First-principles data

According to r2SCAN, Ir migration by the vacancy mechanism in OsAl (Pm-3m) (on Al's site, paired with a vacancy of Al) has a Bader charge of Ir (at the transition state) of -0.35 e, a magnetic moment of Ir (at the transition state) of 0.65 μB, a relaxation volume (at the transition state) of 4.1 Å³, a shortest Ir-Os distance (at the transition state) of 2.54 Å and a shortest Ir-Al distance (at the transition state) of 2.94 Å. At the r2SCAN level, amorphous CaMgSi2O6 with one added Ir atom (charge +1, mean over cells) (remark: a learned potential made the glass) shows a Bader charge of Ir (at the start of migration) of 0.40 e, a net spin moment (at the start of migration) of 0.0 μB, a distance from Ir to its nearest atom (at the start of migration) of 2.08 Å and a strain energy of the glass (at the start of migration) of 2.28 eV.